Simulation summary

At the r2SCAN+rVV10, harmonic level, LaInS3 (#62) (element: In) shows an RMS displacement of In along one axis at 298 K (r2SCAN) of 0.09 Å.
At the r2SCAN, harmonic level, ZnIn2SnO6 (#146) shows an RMS displacement of In along one axis at 298 K (r2SCAN) of 0.0665 Å.